Simulation summary

hydrogenated amorphous silicon, with 10% H (modelled as H12Si108), reaction Si-Si + H2O → Si-OH + H-Si of one molecule with one Si-Si bond, at one 2.35 Å bond picked as typical, with the attacked Si bonded to 4 Si, and the leaving Si to 4 Si at angles of 98°, 100° and 102° to the bond by transition-state theory on r²SCAN+rVV10 (remark: not checked against measurements; a learned potential made the glass; other bonds change too; some cells of the glass have a lower form; may be several orders of magnitude too high; the highest of 3 saddles; no tunnelling or back reaction) => decadic logarithm of the rate in s⁻¹, normalised per bond, with the dissolved molecules in equilibrium with 1 bar of gas at 25 °C -26.9
a-Hf2Si2O5N2, reaction Si-O + H2O → Si-OH + H-O of one molecule with one Si-O bond, single typical site: bond length 1.59 Å, Si under attack with 3 O and 1 N neighbors, departing O with 2 Si neighbors and a bond angle of 171° by transition-state theory on r²SCAN+rVV10 (remark: not checked against measurements; a learned potential made the glass; other bonds change too; the search is unsure in glasses with a metal; the highest of 2 saddles; rough, as the saddle's unstable mode wasn't resolved; the attacked bond doesn't fully break; a higher saddle may lie on the way; no tunnelling or back reaction) => decadic logarithm of the rate in s⁻¹, normalised per bond, with the dissolved molecules in equilibrium with 1 bar of gas at 400 °C -7.9, decadic logarithm of the rate in s⁻¹, normalised per bond, with the dissolved molecules in equilibrium with 1 bar of gas at 900 °C 0.2
a-SiCN:H with 39 at.% H (modeled as Si36N22C28H54), reaction Si-N + HCl → Si-Cl + H-N of one molecule with one Si-N bond, one typical 1.77 Å Si–N bond, bonded neighbours: 3 N and 1 C for the target Si, 3 Si for the outgoing N, whose back-bonds lie at 118° and 122° to the bond by transition-state theory on r²SCAN+rVV10 (remark: not checked against measurements; the glass is a bond-switching model; may be several orders of magnitude too high; the highest of 2 saddles; rough, as the saddle's unstable mode wasn't resolved; no tunnelling or back reaction) => decadic logarithm of the rate in s⁻¹, normalised per bond, with the dissolved molecules in equilibrium with 1 bar of gas at 25 °C -2.3